First-principles data

| Formula | Space group | Case | Theory | Remark | m<sub>e</sub>* [m_0] |
|---|---|---|---|---|---|
| Ba<sub>2</sub>SnSeS<sub>6</sub> | Pmn2<sub>1</sub> | - | r2SCAN | - | 0.30 |
| CsIF6 | R-3m | - | HSE06 | doubtful | 2.08 |
| Rb3TaSeTe3 | R3m | - | MVS | - | 1.03 |
| C<sub>4</sub>H<sub>20</sub>B<sub>4</sub>Cl<sub>2</sub>N<sub>2</sub>O<sub>6</sub> | P-1 | 3 GPa | HSE06+D3(BJ) | doubtful | 8.97 |
| KBa2O6Br | Fm-3m | - | PBEsol | - | 0.60 |
| Al2S3 | I41md | - | r2SCAN | - | 0.43 |
| Br | Cmce | at 4 GPa | HSE06+D3 | doubtful | 2.72 |
| CsK<sub>2</sub>InBr<sub>4</sub> | I4/mmm | 4 GPa | GLLB-SC | - | 0.44 |
| 2H-barium nickelate | P6<sub>3</sub>/mmc | (11-20)-plane biaxial strain: +2%, cell clamped out of plane | PBEsol | doubtful | 1.34 |
| ordered In<sub>0.25</sub>Sc<sub>0.75</sub>N | Imm2 | - | revTPSS | doubtful | 0.28 |
| BaAl<sub>2</sub>ZrO<sub>6</sub> | P2<sub>1</sub>/c | (001)-plane biaxial strain: +2.4%, cell clamped out of plane | PBEsol | - | 0.45 |
| copper(I) dicyanamide | Cmcm | - | rev-vdW-DF2 | - | 0.38 |
| ordered CsMg<sub>0.5</sub>Cd<sub>0.5</sub>AgS<sub>2</sub> | C222 | - | LDA | - | 0.36 |
| RbSeO<sub>2</sub>F | P2<sub>1</sub>/m | +1.6% (001) biaxial strain | PBEsol | doubtful | 1.16 |
| C<sub>10</sub>H<sub>10</sub>Cl<sub>4</sub>N<sub>2</sub>Pt | C2/m | 1.5 GPa | r2SCAN+D3(BJ) | - | 2.40 |
| ordered Sc<sub>0.6</sub>In<sub>0.2</sub>Al<sub>0.2</sub>N | R3m | -0.75% (10-10) biaxial strain | r2SCAN | doubtful | 0.49 |
| CuPt-ordered GaP<sub>0.5</sub>As<sub>0.5</sub> | R3m | 1.5 GPa | PBEsol+SOC | - | 0.11 |
| ScInAlN<sub>3</sub> | P3m1 | -2.4% uniaxial strain parallel to [0001] | LAK | - | 0.33 |
| Cs2SrSnGeTe4 | Cm | - | mBJ | - | 0.40 |
| ordered CsHgBrI<sub>1.5</sub>Cl<sub>0.5</sub> | Pm | -1.6% uniaxial strain parallel to [001] | LDA | - | 0.37 |
| Be2SnGePAs3 | P1 | at 0.5 GPa | GLLB-SC | - | 0.33 |
| triclinic bismuth niobate | - | +1% (010) biaxial strain | r2SCAN | - | 1.15 |
| C22H24S2 | P-1 | at 2 GPa | r2SCAN | - | 4.39 |
| Mg<sub>2</sub>LaTaO<sub>6</sub> | R-3 | +1% uniaxial strain parallel to [11-20] | PBEsol | doubtful | 1.02 |
| MnCr<sub>2</sub>SnO<sub>6</sub> | R3 | - | PBEsol | - | 1.66 |
| tetragonal CaTiO3 | I4/mcm | +2.4% uniaxial strain along [100], other dimensions held | PBEsol | doubtful | 0.91 |
| Si<sub>2</sub>H<sub>4</sub>O<sub>2</sub>SSe | Pc | 3 GPa | LDA | doubtful: the k-points may have missed a band edge, or a crossing of bands | 1.01 |
| KBiSeTe | R3m | - | LAK | - | 0.20 |
| wolframite-type indium niobate | - | +2% (001) biaxial strain | PBEsol | doubtful | 1.06 |
| LiNbRhGa | F-43m | - | MS0 | - | 0.30 |
| N | C2/c | at 4 GPa | LDA | - | 1.52 |
| AgAlSe<sub>2</sub>O<sub>8</sub> | C2/m | 4 GPa | r2SCAN | - | 0.46 |